Calculated properties

crystal & space group & functional & remark & E$_{f}$ [eV atom⁻¹] \\
\hline
Ge$_{4}$S$_{2}$SeTe & C2/m, #12 & PET-OMat-S (machine-learned potential) & - & -0.1 \\
Ga$_{3}$TeSe$_{2}$ & Cm, #8 & rVV10 & - & -0.5 \\
Nb$_{6}$RhNi & Pm-3, #200 & MS-B86bl & - & -0.2 \\
HfZrS4 & C2/c & r2SCAN & doubtful: it includes the strain energy of another functional's geometry & -1.8 \\
ZrNi2B2 & I4/mmm & r2SCAN & - & -0.7 \\
CsIrS2 & R-3m, #166 & TPSS & - & -0.3 \\
TiV$_{3}$Ru$_{4}$ & P4/mmm, #123 & OFR2 & doubtful: it includes the strain energy of another functional's geometry & -0.4 \\
Hf2V2N3 & I4/mmm & optPBE-vdW & doubtful: it includes the strain energy of another functional's geometry & -1.4 \\